Simulation summary

| Crystal | Space group | Functional | Elastic tensor component C44 [GPa] | Poisson's ratio νH in the Hill approximation | Longitudinal acoustic velocity (polycrystalline average) [km s⁻¹] | Polycrystalline shear wave velocity [km s⁻¹] | Debye temperature derived from elastic moduli [K] |
|---|---|---|---|---|---|---|---|
| PtZnSn₂ | No. 164 | SevenNet-0 (machine-learned potential) | 13.47 | 0.399 | 3.059 | 1.254 | 151.2 |